r2SCAN+rVV10 gives α-PbO2-type TiO2 with 1 Ga and 1 Sb both substituting for Ti per 16 formula units (most stable of the configurations tested, unstressed, P1 space group) (remark: not checked against measurements; the α-PbO2-type cell's phonons weren't tested) a shortest lattice constant of 4.537 Å, a middle lattice constant of 4.903 Å, a longest lattice constant of 5.508 Å, a volume per formula unit of 30.63 Å³ and a largest displacement from an ideal site of 0.11 Å.

r2SCAN+rVV10 predicts that anatase TiO2 with 1 Zn for Ti and 1 W for Ti in 16 formula units (lowest arrangement found, stress-free, space group Pmm2) (remark: not checked against measurements) has a shortest lattice constant of 3.778 Å, a middle lattice constant of 3.788 Å, a longest lattice constant of 9.591 Å, a volume per formula unit of 34.32 Å³ and a largest displacement from an ideal site of 0.19 Å.

r2SCAN+rVV10 gives (Sc, Li) co-doped anatase TiO2 (1 Sc_Ti + 1 Li_i in 16 f.u.) (Pmm2 symmetry, lowest in energy of the configurations tested, relaxed at zero stress) (remark: not checked against measurements) a shortest lattice constant of 3.799 Å, a middle lattice constant of 3.813 Å, a longest lattice constant of 9.507 Å, a volume per formula unit of 34.43 Å³ and a largest displacement from an ideal site of 0.28 Å.